fcc Ac(111) grown on anti-Ruddlesden–Popper Ca₄Bi₂O(001) by r²SCAN+rVV10 -> shortest nearest-neighbor distance across the interface 3.71 Å, interface dipole (ID) 0.673 eV
cubic AlP(100) grown on pyrochlore La₂Sn₂O₇(100) by r²SCAN+rVV10 -> shortest nearest-neighbor distance across the interface 1.80 Å
hexagonal ScB₂(0001) grown on hexagonal CdSe(10-10) by r²SCAN+rVV10 -> shortest nearest-neighbor distance across the interface 2.70 Å, interface dipole (ID) -0.329 eV
delafossite PtCoO₂(01-12) grown on cubic C(110) by r²SCAN+rVV10 -> shortest nearest-neighbor distance across the interface 1.39 Å
I4/mcm Ir3Si(101) on P3221 SiO2(10-10) by r²SCAN+rVV10 -> shortest nearest-neighbor distance across the interface 1.74 Å
Pm-3m ScAl3(100) on P42/mnm TiO2(100) by r²SCAN+rVV10 -> shortest nearest-neighbor distance across the interface 1.85 Å, interface dipole (ID) -1.75 eV
Pmc21 AlGaN2(100) [wurtzite (11-20)] on P41212 SiO2(101) by r²SCAN+rVV10 -> shortest nearest-neighbor distance across the interface 1.72 Å
Pm-3m YbPd(111) on P63mc CdS(0001)A by r²SCAN+rVV10 -> shortest nearest-neighbor distance across the interface 2.40 Å, interface dipole (ID) -1.05 eV